Calculated properties

Q: What does GGA-PBEsol give for europium incorporated on the strontium sublattice in tetragonal La4Sr (space group I4/mmm, No. 139) (substitution level 1/5)?
A: The substitution energy is -0.2 eV.

Task: estimate the MACE-MPA-0 (machine-learned potential) result for monoclinic HfCaSiO5 (space group C2/c, No. 15).
Answer: formation energy -3.4 eV/atom

Task: estimate the HSE result for the (001) facet of tetragonal Mo2V (space group I4/mmm, No. 139) (slab thickness = 9.2 Å).
Answer: theoretical band gap 0.0 eV

Task: estimate the GGA-PBEsol result for lead incorporated on the copper sublattice in orthorhombic CuKS (space group Pnma, No. 62) (substitution level 1/8) (remark: doubtful).
Answer: net spin moment of the cell 0.333 μB and largest spin moment on one atom 0.053 μB

Q: What does HSE give for the (100) facet of tetragonal Au4Ti (space group I4/m, No. 87) (slab thickness = 9.7 Å)?
A: The work function is 5.0 eV.

Q: What does HSEsol give for the (110) surface of ScZrRh2 (space group Fm-3m) (6.8 Å film)?
A: The density of states within about 0.2 eV of the Fermi level is 0.590 states/eV per atom.

Task: estimate the LDA result for a neutral bromine vacancy in rhombohedral PbRb4Br6 (space group R-3c, No. 167) (cell size N_atoms = 44).
Answer: net spin moment of the cell 1 μB and largest spin moment on one atom 0.828 μB

Q: What does HSE give for tetragonal Sn3PdBa (space group I4mm, No. 107)?
A: The theoretical band gap is 0.0 eV.